Hg3Al3S3IBr2 in P31m was studied in HSE06 (remark: doubtful: it includes the strain energy of another functional's geometry), where its mixing energy relative to HgAlSBr and HgAlSI in the P3m1 structure equals 2.545 meV/atom.